RPBE run on GB diffusion of Cd in the Σ5 (210)[001] symmetric tilt GB of fcc Cu (remark: the same calculation in r2SCAN missed its lab check; may depend on the cell's width) finished: energy change on segregation from the lowest-energy site in bulk Cu (negative if energetically favourable) = -0.75 eV